First-principles data

Task: estimate the G0W0@r2SCAN result for Cu2TiAl (Fm-3m) (start: r²SCAN).
Answer: quasiparticle weight Z at the Fermi level by G0W0 from r2SCAN 0.65, narrowing of the bands at the Fermi level by G0W0 from r2SCAN 4 % and occupied bandwidth by G0W0 from r2SCAN 10.29 eV

Task: estimate the r²SCAN result for ScTi$_{9}$N$_{9}$ (P$\bar{1}$).
Answer: formation energy -1.90 eV/atom